DFT results

1. methylated a-SiO₂ (SiOCH model) with 2.8 Si-CH₃ and 1.4 OH per nm², acetic acid adsorbed, 1.45 nm² supercell: optB88-vdW//r2SCAN+rVV10 (remark: not checked against measurements; a lower, reacted state exists; one patch of a glass that a learned potential made; the slab may have a lower form) molecular E_ads, negative for exothermic adsorption -0.95 eV
2. amorphous Si₃N₄ film surface with NH₂ and NH site densities of 4.3 and 4.3 nm⁻², respectively, bis(ethylcyclopentadienyl)ruthenium adsorbed on a full inhibitor layer of acetic acid (bound by AcOH + NH2* → C2H3O2* + NH3; 4.3 per nm²), less one molecule per cell,, 1.16 nm² supercell: rev-vdW-DF2//r2SCAN+rVV10 (remark: not checked against measurements; one patch of a glass that a learned potential made; the slab has a lower form) molecular E_ads, negative for exothermic adsorption -0.81 eV